Calculated properties

According to LDA, SnNi2Hf2Ge in P-4m2 has a mixing enthalpy with respect to F-43m HfNiSn and F-43m HfNiGe of 24.86 meV atom⁻¹.